DFT results

CaIn2As2 in P6_3/mmc was studied in r2SCAN and r2SCAN+rVV10, where its static relative permittivity equals 18.5.

Electrons in Sr4Al6O12Se in I-43m was studied in HSE06 + spin-orbit coupling, where its thermopower at 900 K for a doping level of 1e+18 cm⁻³ equals -523 uV/K, its thermopower at 900 K for a doping level of 1e+19 cm⁻³ equals -327 uV/K and its thermopower at 900 K for a doping level of 1e+20 cm⁻³ equals -147 uV/K.

Within DFT-r2SCAN, KIn(SeO3)2 in Pnma (at 300 K) is found to have a median mean free path of heat-carrying phonons of 19 nm, a median heat-carrier speed of 2.2 km/s and a median relaxation time of heat-carrying phonons of 8.1 ps.

molybdenum trioxide (MoO3) in Pna2_1 was studied in DFT-r2SCAN, where its Mo phonon band center equals 282 cm⁻¹ and its O phonon band center equals 449 cm⁻¹.

Free holes in Ag2BeSiS4 in I-4 was studied in HSE06 + spin-orbit coupling, where its thermopower at 600 K for a doping level of 1e+18 cm⁻³ equals 760 uV/K, its thermopower at 600 K for a doping level of 1e+19 cm⁻³ equals 562 uV/K, its thermopower at 600 K for a doping level of 1e+20 cm⁻³ equals 366 uV/K and its thermopower at 600 K for a doping level of 1e+21 cm⁻³ equals 184 uV/K.

Within DFT-r2SCAN, Cu5F8 in C2/m (remark: has imaginary modes; may be too low, without LO-TO splitting) is found to have a frequency of the highest phonon mode of 456 cm⁻¹.

BaZnO2 in Pnma was studied in DFT-r2SCAN, where its ωLO,max equals 602 cm⁻¹.

CoPd7 in I4/mmm was studied in DFT-PBEsol, where its resistivity at 300 K with current parallel to a equals 6.1 uOhm cm and its resistivity ρc at T = 300 K equals 7.1 uOhm cm.

Within PBEsol on HSE06 bands, conduction-band electrons in zircon-type hafnium silicate is found to have a drift mobility along the a axis at 300 K of 9.1 cm2/V·s and a 300 K charge-carrier drift mobility parallel to the c-axis of 1.2 cm2/V·s.

Sr5Te4Se in I4/mmm (T/K = 600) was studied in r2SCAN+rVV10, where its median mean free path of heat-carrying phonons equals 14 nm, its median heat-carrier speed equals 1.8 km/s and its median relaxation time of heat-carrying phonons equals 7.2 ps.

Ti2VO2(PO4)2 in P21/c was studied in r2SCAN+U and HSE06, where its electronic contribution to the dielectric constant equals 4.16, its ionic dielectric constant equals 7.87, its n equals 2.04, its double refraction equals 0.196, its reflectivity below the band gap equals 0.117 and its electronic polarizability equals 21.5 Å³ per formula unit.

Within DFT-HSE06, CaLaPS in R3m is found to have an electronic contribution to the dielectric constant of 7.17, a n of 2.68, a double refraction of 0.184, a reflectivity below the band gap of 0.208 and an electronic polarizability of 16.5 Å³ per formula unit.

BaRhF5 in P212121 was studied in DFT-r2SCAN, where its rms displacement of F along the a axis at 298 K equals 0.121 Å, its √⟨u_b²⟩ of F at 298 K equals 0.115 Å and its u_rms,∥c(F, 298 K) equals 0.115 Å.

Within DFT-r2SCAN, BaCuTeO6 in P312 is found to have a vibrational free energy F_vib at T = 50 K of 66 meV per atom, a vibrational free energy F_vib at T = 100 K of 64 meV per atom, a vibrational free energy F_vib at T = 200 K of 53 meV per atom, a vibrational free energy F_vib at T = 298 K of 35 meV per atom, a vibrational free energy F_vib at T = 600 K of -56 meV per atom and a vibrational free energy F_vib at T = 1000 K of -231 meV per atom.

Within DFT-r2SCAN, La2Cu2O5 in C2/m (at 300 K) is found to have a cutoff frequency for 50% of the phonon heat transport in 100 nm grains of 79 cm⁻¹ and a cutoff frequency for 90% of the phonon heat transport in 100 nm grains of 291 cm⁻¹.

Ag2CuMnO4 in P2/m was studied in r2SCAN+U, where its volume equals 12.0 A^3/atom.